Computed values

Compound	Space group	Case	Method	Remark	Result
Cp/Al-terminated Ni2Al3(10-11)	-	1.21 nm² surface supercell	optB88-vdW//rev-vdW-DF2	not checked against measurements; a forced packing, past saturation	average formation energy per adsorbate at a coverage of 5.8 nm⁻², relative to gas-phase CH4 and H2 5.88 eV
hydroxylated α-cristobalite SiO2(101) (single silanols, 4.9 OH/nm²)	-	band of the Si-O stretch of OH bonded to Si (mixed with the motion of the slab's own bonds; the higher in wavenumber of 2 such; 2 modes per cell) at the reacting site after the step O-Ru(C5H5)* + HCOOH → O-Ru(O2CH)* + CpH (earlier: RuCp2 binds at O-H and loses Cp as CpH), 1.6 nm² supercell	r²SCAN+rVV10	such values missed their lab check in r2SCAN+rVV10; the product may have lower forms	harmonic freq. (intensity-weighted avg.) 977 cm^-1; harmonic frequency of the deuterated isotopologue (D replacing H) 953 cm^-1
homogeneous gas reaction in which RuOF4 and SiCl4 swap ligands to yield RuOClF3 and SiCl3F	-	-	transition-state theory with Eckart tunneling on PBE0-D3(BJ)//ωB97X-D3(BJ)	not checked against measurements	decadic logarithm of the reaction rate constant in cm³ per molecule per second at 100 °C in the high-pressure limit -23.8; decadic logarithm of the reaction rate constant in cm³ per molecule per second at 200 °C in the high-pressure limit -21.9; decadic logarithm of the reaction rate constant in cm³ per molecule per second at 300 °C in the high-pressure limit -20.6; decadic logarithm of the reaction rate constant in cm³ per molecule per second at 400 °C in the high-pressure limit -19.7
amorphous mixed oxide of indium, gallium and zinc in the atomic proportions 1:1:4	-	O atom (bonded to 1 In, 1 Ga and 1 Zn; 2.60 Å from the defect) at an O vacancy (charge +2; the missing O was bonded to 1 In and 3 Zn; nearest metals Zn at 1.8 Å, Zn at 2.0 Å, Zn at 2.2 Å, In at 2.4 Å and Ga at 3.5 Å)	r²SCAN	such values missed their lab check; a learned potential made the glass	¹⁷O NMR quadrupolar coupling parameter C_Q 4.96 MHz; electric field gradient asymmetry parameter 0.44
zinc-blende GaAs	-	Ga(As)–Si(As) pair, charge 0, spin 1/2, about C1 symmetry, nucleus: As with 4 Ga at 2.45 to 2.47 Å, 4.01 Å from the atom with the most spin	PBEsol on HSE06 geometries	sensitive to the k-mesh; the isotropic part lacks core polarization; in a test radical the isotropic part was over 25% off the all-electron value	⁷⁵As isotropic hyperfine coupling constant a_iso 25.5 MHz; b(⁷⁵As) (anisotropic hf term, A∥ = a + 2b) 22.2 MHz
diamond-cubic Ge	-	B(Ge)–S(Ge) pair, at the measured lattice, charge 0, spin 1/2, about Cs symmetry, nucleus: Ge with 4 Ge at 2.45 Å, 6.12 Å from the atom with the most spin, mean of 2 alike	r²SCAN on HSE06 geometries	the isotropic part lacks core polarization	isotropic component of the germanium-73 hyperfine tensor -12.5 MHz; anisotropic ⁷³Ge hyperfine coupling constant b (A∥ = a + 2b) -1.12 MHz
H-terminated Si(111)	-	reaction Ga(CH3)3(g) + H* → Ga(CH3)2* + CH4(g) (exchange with a surface group; the two bonds swap partners) at a surface Si atom, surface cell area 1.15 nm²	transition-state theory on r²SCAN+rVV10	not checked against measurements	log10 r (r in s⁻¹ per free site), from the gas phase at 1 Torr and 400 °C -6.1; log10 r (r in s⁻¹ per free site), from the gas phase at 1 Torr and 600 °C -4.7; log10 r (r in s⁻¹ per free site), from the gas phase at 1 Torr and 800 °C -3.7; log10 r (r in s⁻¹ per free site), from the gas phase at 1 Torr and 1000 °C -3.0; log10 of the rate constant in s⁻¹ from the adsorbed state at 400 °C 3.4; log10 of the rate constant in s⁻¹ from the adsorbed state at 600 °C 5.3
the aqueous cleavage of the Ge-Ge bond of Ge(GeH3)3-GeH3 (a cluster model of germanium) by HF with H3O⁺	-	3 further explicit waters, etchant at 1 mol/L, its parts already together, dissociative path	ωB97M-V/C-PCM//B3LYP-D4	this method missed its lab check; the change with temperature is unreliable; ωB97M-V's barriers for Ge and SiGe are far above those from measured etch rates	log10 k (Eyring, per bond, k in s⁻¹, 80 °C, 1 M preassociated etchant) -19.0
InGaZnO4	P2/m, monoclinic	W(In) center, Ga and Zn ordered in rows, charge +1, spin 1, on the In site with 6 O at a mean 2.19 Å, about C2h symmetry, nucleus: W with 6 O at 2.02 to 2.13 Å, part of the defect and with the most spin	r²SCAN on HSE06 geometries	transition-metal guests' couplings missed their lab check; sensitive to the k-mesh; rough, as it's sensitive to the k-mesh; the orbital term is left out, and may be large; the isotropic part lacks core polarization; in a test radical the isotropic part was over 25% off the all-electron value	axial part b of the tungsten-183 hyperfine interaction (A∥ = a_iso + 2b) 14.2 MHz
4H-SiC	P63mc	vanadium (V, which isn't a vacancy) on Si's site next to a vacancy of C, 4H polytype, charge -2, spin 1/2, on the hexagonal site of C and the quasi-cubic site of Si, about Cs symmetry, nucleus: Si with 3 C at 1.91 to 1.92 Å and 1 V at 2.49 Å, 2.49 Å from the atom with the most spin	DD-PBE0 on HSE06 geometries	-	∫(ρ↑ − ρ↓) dV over the atom's Voronoi cell -0.044 electrons
Ti(OiPr)4 adsorbed on bare Si0.5Ge0.5(100), with buckled dimers (p(2×2))	-	adsorbed as the whole molecule, 0.41 per square nanometre	r²SCAN+rVV10	one random arrangement of the alloy	shortest Ti_ads–Ge_surf bond distance 2.77 angstrom; shortest O_ads–Si_surf bond distance 1.77 angstrom; largest change in Ti-O bond length on adsorption 0.277 angstrom; largest change in C-O bond length on adsorption 0.070 angstrom; largest adsorption-induced change in C-C bond length -0.013 angstrom
clean (111) surface of iridium	-	Cl atom (bonded to Nb) of intact adsorbed NbCl5, at a coverage of 0.98/nm²	r²SCAN on r²SCAN+rVV10 geometries	a charge-transfer final state, so the main line may lie higher	Bader charge on core-ionised Cl, counting the hole's positive charge 0.03 e; screening electrons gained by the adsorbate with the core hole (Bader count, which overstates charge transfer) 0.85
TiB2	P6/mmm, hexagonal	Au(i) center	optB86b-vdW on r²SCAN geometries	not checked against measurements; may not be converged with the cell's size; it pushes an atom of B off its site	solution energy of Au relative to bulk Au 11.21 eV
hydroxylated (111) surface of bixbyite-type Y2O3 with a bridging OH coverage of 3.1 nm⁻²	-	In atom (in C2H6In; bonded to 2 C, and to 2 O of the surface) of the adsorbed product of the step O-H* + InMe3 → O-InMe2* + CH4, at a coverage of 0.52/nm²	r²SCAN ΔSCF on r²SCAN+rVV10 geometries	not checked against measurements; the product may have lower forms	XPS chemical shift of In 3d5/2 referenced to In bound to 3 C in gaseous In(CH3)3 -2.09 eV; initial-state effect on the In 3d5/2 BE shift, referenced to In with 3 C neighbours in gas-phase trimethylindium -0.90 eV; screening part of the In 3d5/2 shift with respect to In bonded to 3 C in gaseous trimethylindium -1.19 eV
amorphous In-Ga-Zn oxide (In:Ga:Zn = 2:2:1)	-	O atom (neighbours Ga at 1.80 Å (which has 4 O), Ga at 1.88 Å (4 O), In at 2.14 Å (5 O)), defect-free, quenched sample 6, 1 eV broadening, energy scale calibrated to ZnO's measured peak	r²SCAN with half a core hole	not checked against measurements; a learned potential made the glass	O K-edge absorption cross section at the 1st of 4 peaks 0.58 Mb; σ_peak (O K-edge, 2nd of 4 peaks) 0.94 Mb; maximum cross-section of the 3rd of 4 peaks in the O K-edge absorption spectrum 1.33 Mb; cross section at the 4th of 4 maxima in the O K-edge XANES 0.49 Mb
Ni(CH2CHCH)Cp adsorbed on Ni/Si-terminated NiSi(010) (axes b < a < c)	-	-	optB88-vdW//rev-vdW-DF2	the same calculation in rev-vdW-DF2 missed its lab check; an adsorbate's ring lies on the surface, and has nearly left its metal	formation energy relative to Ni(s), CH4(g) and H2(g) 7.11 eV
V_O with 2 added F near the a-La2O3/a-HfO2 interface	-	within non-crystalline HfO2, 0.5 Å from interface no. 1	HSE	one site in one model; a lower structure may be missing; includes a wider rearrangement of the stack; not checked against measurements	binding energy of 2 F relative to free atoms (positive = bound), with the Fermi level at midgap of amorphous La2O3 10.58 eV
Ru2Al3	I4/mmm	Li migration by the vacancy mechanism, on Ru's site, paired with a vacancy of Ru	optB86b-vdW on r²SCAN geometries	the same calculation in r2SCAN missed its lab check; an upper bound	diffusion activation energy at constant vacancy concentration 2.75 eV
reaction Cu(hfac)(cod)* → Cu(CF3C(O)CC(CF3)O)(cod)* + H* on Al-terminated θ-CuAl2(001) precovered with 15.9 Al per nm²	-	1.83 nm² cell, cod: 1,5-cyclooctadiene, hfac: hexafluoroacetylacetonate	harmonic transition-state theory on r²SCAN+rVV10//rev-vdW-DF2	the same calculation in rev-vdW-DF2 missed its lab check on clean surfaces' barriers; the surface itself rearranges; may be too fast, as any rise to the separated fragments isn't counted	log10 of the forward rate constant in s⁻¹ at 200 °C -12.1; log10 of the forward rate constant in s⁻¹ at 300 °C -7.7; log10 of the forward rate constant in s⁻¹ at 400 °C -4.6; log10 of the reaction probability per gas-surface collision at 300 °C -0.2
Al3Ta	I4/mmm, tetragonal	N(i)–V(Ta) pair, D0₂₂ phase	RPBE	not checked against measurements	formation energy relative to the most stable N site in the extreme Al-rich limit, where a native defect has zero formation energy 0.00 eV; formation energy relative to the most stable N site in the extreme Ta-rich limit, where a native defect has zero formation energy 0.78 eV; formation energy above that of the most favorable N site, for chemical potentials at the middle of their allowed range 0.00 eV
amorphous Ga-Zn oxide (Ga:Zn = 1:1)	-	Ga atom (bonded to 4 O; 3.41 Å from the defect) at interstitial H (charge -1; as a hydroxyl; nearest metals Zn at 2.5 Å, Zn at 2.6 Å, Zn at 3.0 Å, Ga at 3.0 Å and Zn at 3.2 Å)	r²SCAN	not checked against measurements; a learned potential made the glass; metals trap two of the electrons; without the cell's charged background, about 0.2 eV higher per unit of positive charge; with the core hole its sign may differ	initial-state Ga 1s binding energy relative to the average for gallium in the defect-free film -0.09 eV; Ga 1s binding energy shift without final-state effects, relative to the same atom in the absence of the defect 0.06 eV
CH3OH* dissociating to CH2OH* + H* on Ru(10-15) at 1.2 chd/nm²	-	1.69 nm² cell, chd: 1,3-cyclohexadiene	rev-vdW-DF2	this method missed its lab check on clean surfaces' barriers; the clean surface's cell may differ in width	TS energy shift, covered minus clean surface, gas-referenced 0.29 eV
Ni2Si	Pnma, orthorhombic	vanadium at the nickel position, lowest-energy inequivalent site	optB86b-vdW on r²SCAN geometries	not checked against measurements	defect formation energy of dissolved V, chemical potentials fixed by bulk V and bulk Ni 0.65 eV
β-Si3N4	P6_3/m, hexagonal	C(N)–V(N) pair, N sites with 3 Si ligands, mean bond length 1.74 Å, and 3 Si ligands, mean bond length 1.74 Å, net spin moment 1 μB when the charge is -1 and 0 μB when it is -2, metastable geometry at charge -1	DD-r²SCAN	the pair isn't bound at some charges; such values missed their lab check	PL FWHM (0 K, electron capture, initial charge -1) 0.56 eV; emission FWHM at 0 K for hole capture in charge state -2 0.57 eV